First-principles data

ZIF(Zn) with Cl at ligand site 2 and F at sites 4 and 5
functional: the DFT code (rVV10)
low-frequency dielectric constant: 2.15
theoretical density: 1.38 g/cm^3
diameter of the largest sphere that fits in the pores: 10.2 Å

CAN-type SiGeO4 with 12 CF2 bridges
functional: PBE perturbation theory for the electronic part and Born charges, with r2SCAN-D4 force constants
low-frequency dielectric constant: 3.76

ZIF(Zn) with F at ligand site 2 and Cl at sites 4 and 5
functional: the DFT code (rVV10)
low-frequency dielectric constant: 2.36
theoretical density: 1.55 g/cm^3
diameter of the largest sphere that fits in the pores: 8.20 Å

Be ZIF with Br at position 2 and Cl at 4 and 5
functional: PBE perturbation theory with r2SCAN-D4 force constants
low-frequency dielectric constant: 2.73

Mg-ZIF with CN at the 2-position and H at the 4- and 5-positions of the linker
functional: PBE perturbation theory with r2SCAN-D4 force constants
low-frequency dielectric constant: 2.61

TON-type SiO2 with 0 CH2 bridges
functional: PBE-D3
low-frequency dielectric constant: 3.62
H2O binding energy: 32.9 kJ mol⁻¹
theoretical density: 1.98 g/cm^3

Zn ZIF with Cl at position 2 and N at 4 and 5
functional: PBE perturbation theory with r2SCAN-D4 force constants
low-frequency dielectric constant: 2.05

CHA-SiO2 (10 CF2 bridges)
functional: PBE-D4
low-frequency dielectric constant: 3.37
H2O binding energy: 38.3 kJ mol⁻¹
theoretical density: 1.92 g/cm^3

SiO2 chabazite containing 0 –S– linkages
functional: PBE-D4
low-frequency dielectric constant: 2.90
H2O binding energy: 27.1 kJ mol⁻¹
theoretical density: 1.48 g/cm^3

ZIF(Cd) with F at ligand site 2 and N at sites 4 and 5
functional: PBE-D3
low-frequency dielectric constant: 2.03
theoretical density: 0.899 g/cm^3
diameter of the largest sphere that fits in the pores: 13.9 Å

SiGeO4 zeolite TON with 0 bridging CH2 groups
functional: PBE perturbation theory for the electronic part and Born charges, with r2SCAN-D4 force constants
low-frequency dielectric constant: 3.99

ZIF(Zn) with Br at ligand site 2 and H at sites 4 and 5
functional: the DFT code (rVV10)
low-frequency dielectric constant: 2.18
theoretical density: 1.41 g/cm^3
diameter of the largest sphere that fits in the pores: 10.6 Å